According to r2SCAN, Ti2NbPd (Fm-3m) has a modulus of rigidity of 54 GPa and a Young's modulus (Y) of 145 GPa.
According to r2SCAN, orthorhombic RuNiNp (Imma, No. 74) has a modulus of rigidity of 46 GPa and a Young's modulus (Y) of 126 GPa.
According to r2SCAN, orthorhombic SnTiO4 (Cmm2, No. 35) has a modulus of rigidity of 102 GPa and a Young's modulus (Y) of 259 GPa.
According to r²SCAN+U, monoclinic V2CrCsO7 (P2/c, No. 13) has a modulus of rigidity of 42 GPa and a Young's modulus (Y) of 104 GPa.
According to r2SCAN, scheelite-type scandium vanadate has a modulus of rigidity of 52 GPa and a Young's modulus (Y) of 142 GPa.
According to r2SCAN, tetragonal SnMgCu2Te4 (I-42m, No. 121) has a modulus of rigidity of 20 GPa and a Young's modulus (Y) of 52 GPa.
At the r2SCAN level, orthorhombic Al4IrLa (Pmma, No. 51) shows a modulus of rigidity of 63.6 GPa and a Young's modulus (Y) of 157 GPa.
According to r2SCAN, orthorhombic MnMg3Te4 (Pmm2, No. 25) has a modulus of rigidity of 13 GPa and a Young's modulus (Y) of 36 GPa.